Simulation summary

[PET-MAD-S 1.6 (machine-learned potential)] Zn2SeTe (#166): G_VRH = 34.06 GPa, VRH-averaged elastic modulus E = 87.57 GPa, elastic constant C11 = 112.2 GPa, elastic constant C12 = 47.29 GPa, elastic constant C13 = 44.27 GPa, elastic constant C33 = 116.6 GPa
[PBE0] beta-GeTe: calculated direct band gap = 1.089 eV
[PBE] σ-Ni2P2O7 (remark: not the ground state): maximum atom-resolved spin moment = 1.658 μB
[r²SCAN+rVV10] Zr3Ti3C2N4 (Cm) (remark: doubtful: it includes the strain energy of another functional's geometry): formation energy from the elements = -1.7 eV/atom